Pca2_1 Hf0.5Zr0.5O2(111) ferroelectric capacitor with Au(111) electrodes under short-circuit boundary conditions, 6 cation planes thick, ordered alloy, fcc Au strained to fit the film, abrupt single-domain model, polarization counted from cubic fluorite; LDA on r2SCAN+rVV10 geometries (remark: not checked against measurements; the electrode is strained by up to 7.2%; an electrode reconstructed); Ez in the film (+z along the out-of-plane polarization): -2.3 MV/cm
shorted PbTiO3-based FeCAP (P4mm phase, (001) orientation) with Pt(001) electrodes, 25 cation planes thick, ending in TiO2, fcc Pt strained to fit the film, abrupt single-domain model; r2SCAN+rVV10 (remark: not checked against measurements); Ez in the film (+z along the out-of-plane polarization): -0.9 MV/cm
a shorted capacitor of polar (Pca21) Hf0.5Zr0.5O2 (001) between W(110) electrodes, 8 cation planes thick, ordered alloy, bcc W strained to fit the film, abrupt single-domain model, polarization counted from cubic fluorite, with 1/2 N added for each outermost cation at its top interface, polarized toward the top interface; PBEsol on r2SCAN+rVV10 geometries (remark: not checked against measurements); Ez in the film (+z along the out-of-plane polarization): 1.3 MV/cm
P4mm BaTiO3(001) ferroelectric capacitor with SrO-terminated SrRuO3(001) top and bottom electrodes in short circuit, 17 cation planes thick, ending in TiO2, at -0.6% biaxial strain, cubic perovskite SrRuO3 strained to fit the film, abrupt single-domain model; RPBE on r2SCAN+rVV10 geometries (remark: not checked against measurements; sensitive to spin; a band edge may be pinned at the Fermi level); Ez in the film (+z along the out-of-plane polarization): -2.5 MV/cm
WZ Al0.75Sc0.25N(0001) between Zr-terminated ZrB2(0001) plates with no voltage across them, 8 cation planes thick, ordered alloy with zigzag chains of the rarer cation, AlB2-type ZrB2 strained to fit the film, abrupt single-domain model; RPBE on r2SCAN+rVV10 geometries (remark: not checked against measurements; carriers spilled into the film in r2SCAN+rVV10, so barriers and fields reflect a pinned band edge, not the interface); Ez in the film (+z along the out-of-plane polarization): 10.3 MV/cm
Pca2_1 Hf0.5Zr0.5O2(111) ferroelectric capacitor with Ag(111) electrodes under short-circuit boundary conditions, 6 cation planes thick, ordered alloy, fcc Ag strained to fit the film, abrupt single-domain model, polarization counted from cubic fluorite; r2SCAN+rVV10 (remark: not checked against measurements; the electrode is strained by up to 6.6%; an electrode reconstructed); Ez in the film (+z along the out-of-plane polarization): -4.6 MV/cm
shorted BaTiO3-based FeCAP (P4mm phase, (001) orientation) with Rh(001) electrodes, 16 cation planes thick, ending in TiO2 below and BaO above, fcc Rh strained to fit the film, abrupt single-domain model, polarized toward the top interface, reached by spontaneous reversal from the opposite polarity; PBEsol on r2SCAN+rVV10 geometries (remark: not checked against measurements); Ez in the film (+z along the out-of-plane polarization): 0.9 MV/cm
short-circuited W(110)/HfO2(001)/W(110) capacitor with a polar Pca2_1 film, 6 cation planes thick, bcc W strained to fit the film, abrupt single-domain model, polarization counted from cubic fluorite; RPBE on r2SCAN+rVV10 geometries (remark: not checked against measurements; the film is so thin that its interfaces distort its middle); Ez in the film (+z along the out-of-plane polarization): 2.0 MV/cm
short-circuited WN(0001)/HfO2(001)/WN(0001) capacitor with a polar Pca2_1 film and N-terminated electrodes, 8 cation planes thick, NiAs-type WN strained to fit the film, abrupt single-domain model, polarization counted from cubic fluorite; r2SCAN+rVV10 (remark: not checked against measurements; the electrode is strained by up to 6.7%; an electrode reconstructed); Ez in the film (+z along the out-of-plane polarization): 15.0 MV/cm
short-circuited Al(111)/Hf0.5Zr0.5O2(001)/Al(111) capacitor with a polar Pca2_1 film, 8 cation planes thick, ordered alloy, fcc Al strained to fit the film, abrupt single-domain model, polarization counted from cubic fluorite; LDA on r2SCAN+rVV10 geometries (remark: not checked against measurements; the electrode is strained by up to 6.9%); Ez in the film (+z along the out-of-plane polarization): 0.2 MV/cm
short-circuited TaC(111)/Al0.67Sc0.33N(0001)/TaC(111) capacitor with a wurtzite film and Ta-terminated electrodes, 8 cation planes thick, ordered alloy with zigzag chains of the rarer cation, rock-salt TaC strained to fit the film, abrupt single-domain model; PBEsol in Quantum ESPRESSO on r2SCAN+rVV10 geometries (remark: not checked against measurements; carriers spilled into the film in r2SCAN+rVV10, so barriers and fields reflect a pinned band edge, not the interface); Ez in the film (+z along the out-of-plane polarization): -6.4 MV/cm
shorted MIM capacitor with a wurtzite AlN(0001) dielectric and Pt(110) electrodes, 8 cation planes thick, fcc Pt strained to fit the film, abrupt single-domain model; TASK on r2SCAN+rVV10 geometries (remark: not checked against measurements; an electrode reconstructed); Ez in the film (+z along the out-of-plane polarization): -0.9 MV/cm
a shorted capacitor of wurtzite Al0.67Sc0.33N (0001) between W-ended WN(0001) electrodes, 8 cation planes thick, ordered alloy with zigzag chains of the rarer cation, NiAs-type WN strained to fit the film, abrupt single-domain model; PBEsol in Quantum ESPRESSO on r2SCAN+rVV10 geometries (remark: not checked against measurements); Ez in the film (+z along the out-of-plane polarization): 4.9 MV/cm
shorted MIM capacitor with a wurtzite Al0.67Sc0.33N(0001) dielectric and Ta(111) electrodes, 8 cation planes thick, ordered alloy with zigzag chains of the rarer cation, bcc Ta strained to fit the film, single domain; TASK on r2SCAN+rVV10 geometries (remark: not checked against measurements; the electrode is strained by up to 5.3%; an electrode reconstructed; an interface reacted); Ez in the film (+z along the out-of-plane polarization): -2.9 MV/cm
shorted MIM capacitor with a wurtzite Al0.67Sc0.33N(0001) dielectric and Pt(111) electrodes, 8 cation planes thick, ordered alloy with zigzag chains of the rarer cation, fcc Pt strained to fit the film, abrupt single-domain model, with Mg in place of all the outermost cations at its top interface, polarized away from the top interface; r2SCAN+rVV10 (remark: not checked against measurements); Ez in the film (+z along the out-of-plane polarization): -0.3 MV/cm
shorted BaTiO3-based FeCAP (P4mm phase, (001) orientation) with V(001) electrodes, 17 cation planes thick, ending in TiO2, bcc V strained to fit the film, abrupt single-domain model; LDA on r2SCAN+rVV10 geometries (remark: not checked against measurements; the electrode is strained by up to 5.9%; carriers spilled into the film in r2SCAN+rVV10, so barriers and fields reflect a pinned band edge, not the interface); Ez in the film (+z along the out-of-plane polarization): -0.6 MV/cm
short-circuited CoSi2(111)/HfO2(111)/CoSi2(111) capacitor with a ferroelectric Pca2_1 film and Si-terminated electrodes, 6 cation planes thick, fluorite-type CoSi2 strained to fit the film, abrupt single-domain model, polarization counted from cubic fluorite; RPBE on r2SCAN+rVV10 geometries (remark: not checked against measurements; the electrode is strained by up to 5.3%); Ez in the film (+z along the out-of-plane polarization): 1.9 MV/cm
shorted BaTiO3-based FeCAP (P4mm phase, (001) orientation) with Al(001) electrodes, 16 cation planes thick, ending in TiO2 below and BaO above, fcc Al strained to fit the film, abrupt single-domain model, polarized away from the top interface; r2SCAN+rVV10 (remark: not checked against measurements; an electrode reconstructed; carriers spilled into the film in r2SCAN+rVV10, so barriers and fields reflect a pinned band edge, not the interface); Ez in the film (+z along the out-of-plane polarization): 1.0 MV/cm
P4mm PbTiO3(001) ferroelectric capacitor with RuO2-terminated SrRuO3(001) top and bottom electrodes in short circuit, 17 cation planes thick, ending in PbO, at -1% biaxial strain, cubic perovskite SrRuO3 strained to fit the film, abrupt single-domain model; PBEsol on r2SCAN+rVV10 geometries (remark: not checked against measurements; sensitive to spin; carriers spilled into the film in r2SCAN+rVV10, so barriers and fields reflect a pinned band edge, not the interface); Ez in the film (+z along the out-of-plane polarization): -4.0 MV/cm
short-circuited Al(111)/HfO2(001)/Al(111) capacitor with a polar Pca2_1 film, 8 cation planes thick, fcc Al strained to fit the film, abrupt single-domain model, polarization counted from cubic fluorite; r2SCAN+rVV10 (remark: not checked against measurements; the electrode is strained by up to 7.3%); Ez in the film (+z along the out-of-plane polarization): 0.3 MV/cm
short-circuited MoN(0001)/ZrO2(111)/MoN(0001) capacitor with a polar Pca2_1 film and N-terminated electrodes, 6 cation planes thick, NiAs-type MoN strained to fit the film, abrupt single-domain model, polarization counted from cubic fluorite; LDA on r2SCAN+rVV10 geometries (remark: not checked against measurements; an electrode reconstructed; the film became distorted at an interface); Ez in the film (+z along the out-of-plane polarization): -1.7 MV/cm
a shorted capacitor of polar (Pca21) Hf0.5Zr0.5O2 (001) between Mo(110) electrodes, 8 cation planes thick, ordered alloy, bcc Mo strained to fit the film, abrupt single-domain model, polarization counted from cubic fluorite, with Y in place of all the outermost cations and 1/2 O removed for each outermost cation at its top interface, polarized toward the top interface; TASK on r2SCAN+rVV10 geometries (remark: not checked against measurements); Ez in the film (+z along the out-of-plane polarization): -4.1 MV/cm
short-circuited WSi2(110)/wurtzite GaN(0001)/WSi2(110) capacitor, 8 cation planes thick, tetragonal WSi2 strained to fit the film, abrupt single-domain model; LDA on r2SCAN+rVV10 geometries (remark: not checked against measurements; the electrode is strained by up to 6.1%; an electrode reconstructed); Ez in the film (+z along the out-of-plane polarization): 4.6 MV/cm
RuAl(110)/Pca2_1-HfO2(001)/RuAl(110) heterostructure under short-circuit boundary conditions, 8 cation planes thick, CsCl-type RuAl strained to fit the film, abrupt single-domain model, polarization counted from cubic fluorite; r2SCAN+rVV10 (remark: not checked against measurements); Ez in the film (+z along the out-of-plane polarization): 2.6 MV/cm
a shorted capacitor of polar (Pca21) ZrO2 (111) between Ir(111) electrodes, 6 cation planes thick, fcc Ir strained to fit the film, abrupt single-domain model, polarization counted from cubic fluorite; r2SCAN+rVV10 (remark: not checked against measurements); Ez in the film (+z along the out-of-plane polarization): 1.3 MV/cm
short-circuited VN(111)/Hf0.5Zr0.5O2(111)/VN(111) capacitor with a ferroelectric Pca2_1 film and V-terminated electrodes, 6 cation planes thick, ordered alloy, rock-salt VN strained to fit the film, abrupt single-domain model, polarization counted from cubic fluorite; RPBE on r2SCAN+rVV10 geometries (remark: not checked against measurements; the electrode is strained by up to 6.9%; an electrode reconstructed); Ez in the film (+z along the out-of-plane polarization): -0.6 MV/cm
a shorted capacitor of wurtzite AlN (0001) between Au(111) electrodes, 8 cation planes thick, fcc Au strained to fit the film, abrupt single-domain model; r2SCAN+rVV10 (remark: not checked against measurements; the electrode is strained by up to 6.6%); Ez in the film (+z along the out-of-plane polarization): -6.3 MV/cm
a shorted capacitor of tetragonal (P4mm) KNbO3 (001) between Rh(001) electrodes, 17 cation planes thick, ending in KO, fcc Rh strained to fit the film, abrupt single-domain model; r2SCAN+rVV10 (remark: not checked against measurements; a band edge is near the Fermi level in r2SCAN+rVV10, so carriers may spill into the film); Ez in the film (+z along the out-of-plane polarization): -2.0 MV/cm
CoSi2(110)/Pca2_1-Hf0.5Zr0.5O2(001)/CoSi2(110) heterostructure under short-circuit boundary conditions, 8 cation planes thick, ordered alloy, fluorite-type CoSi2 strained to fit the film, abrupt single-domain model, polarization counted from cubic fluorite; r2SCAN+rVV10 (remark: not checked against measurements); Ez in the film (+z along the out-of-plane polarization): 0.6 MV/cm
short-circuited TaN(111)/GaN(0001)/TaN(111) capacitor with a wurtzite film and N-terminated electrodes, 8 cation planes thick, rock-salt TaN strained to fit the film, abrupt single-domain model; PBEsol on r2SCAN+rVV10 geometries (remark: not checked against measurements; an electrode reconstructed); Ez in the film (+z along the out-of-plane polarization): -1.5 MV/cm
short-circuited NiSi2(001)/ZrO2(001)/NiSi2(001) capacitor with a ferroelectric Pca2_1 film and Ni-terminated electrodes, 8 cation planes thick, fluorite-type NiSi2 strained to fit the film, abrupt single-domain model, polarization counted from cubic fluorite; self-consistent HSE06 on r2SCAN+rVV10 geometries (remark: not checked against measurements; the electrode is strained by up to 5.8%; a hybrid is unreliable in the metal); Ez in the film (+z along the out-of-plane polarization): -0.5 MV/cm
short-circuited NbN(111)/ZnO(0001)/NbN(111) capacitor with a wurtzite film and N-terminated electrodes, 8 cation planes thick, rock-salt NbN strained to fit the film, abrupt single-domain model; RPBE on r2SCAN+rVV10 geometries (remark: not checked against measurements; an electrode reconstructed; sensitive to the k-mesh; carriers spilled into the film in r2SCAN+rVV10, so barriers and fields reflect a pinned band edge, not the interface); Ez in the film (+z along the out-of-plane polarization): 2.8 MV/cm